First-principles data

crystal, case, functional, remark, result
IrCl(CO) adsorbed on Si-terminated IrSi(011) (axes b < a < c) with 2.5 Cl per nm² adsorbed beforehand, simulation cell of 1.57 nm² in the surface plane, RPBE//rev-vdW-DF2, the same calculation in rev-vdW-DF2 missed its lab check on clean surfaces; an adsorbed state may be short-lived, "formation energy relative to Ir(s), CH₄(g), H₂O(g), HCl(g) and H₂(g) 1.17 eV; weakening of adsorption relative to the clean surface (positive if weaker) 0.16 eV"
interstitial O near the interface of a-SiO₂ on a-InGaZnO₄ (interface model 2), "1.1 Å from interface 2 on the a-SiO₂ side, q = +1: 1 In + 1 O neighbours, q = -2: 3 In neighbours, EF = E_VBM(a-InGaZnO₄), O₂ molecule as reference", HISS, one site in one model; includes a wider rearrangement of the stack; the defect moves or rebonds away from this site; not converged with the cell's size; not checked against measurements, defect formation energy in charge state -1 4.20 eV
Ru(CH3C(O)CHC(CH2)O)(acac)2 adsorbed on Al/Ru-terminated RuAl(110), acac: acetylacetonate, rev-vdW-DF2, this method missed its lab check, "E_f (vs. Ru(s), CH₄(g), H₂O(g), H₂(g)) 13.22 eV"
"O_i defect in amorphous Ga-Zn oxide, cation ratio Ga:Zn = 2:1", "at a site where it rests at charge 0 as a peroxide ion, with O bonded to Ga at 1.96 Å, Zn at 2.02 Å, and O bonded to Zn at 1.98 Å, Ga at 1.98 Å, Fermi level at the conduction band minimum, against ½O2", DD-PBE0, "a learned potential made the glass; not checked against measurements, and a related check on crystals missed; a single hole may be bound too weakly; one site in one model; includes a lasting rearrangement of the glass", formation energy in charge state -1 -0.50 eV
oxygen interstitial (O_i) in the vicinity of the SiO₂–4H-SiC(11̄00) interface, "5.5 Å into the 4H-SiC from interface 2, bonded to 1 C + 1 Si at charge 0, bonded to 4 Si at charge -2, Fermi level at the VBM of 4H-SiC, against O2 molecules", DFT (r2SCAN), one site in one model; not checked against measurements, defect formation energy in charge state 0 1.19 eV; defect formation energy in charge state -1 4.16 eV
O-site vacancy in 5:1 In:Ta amorphous oxide (cation atomic ratio), "3 sites averaged, 3 In and 1 Ta around the O site, EF at the conduction band minimum, chemical potential referenced to ½O₂", hybrid DFT (HSE06), "a learned potential made the glass; not checked against measurements; single trapped electrons weren't searched, and may be lower in hybrids", formation energy in charge state +2 2.05 eV
CHCHCHCHCH/Rh(100) adsorption system, -, RPBE//rev-vdW-DF2, the same calculation in rev-vdW-DF2 missed its lab check, "E_f (vs. CH₄(g), H₂(g)) 5.77 eV"
atomic H adsorbed on Al/Sc-terminated Al₃Sc(111) precovered with 4.3 N(CH₃)₂ per nm², simulation cell of 1.16 nm² in the surface plane, optB88-vdW//rev-vdW-DF2, the same calculation in rev-vdW-DF2 missed its lab check on clean surfaces, ΔEf (vs. H₂(g)) -0.30 eV; weakening of adsorption relative to the clean surface (positive if weaker) 0.13 eV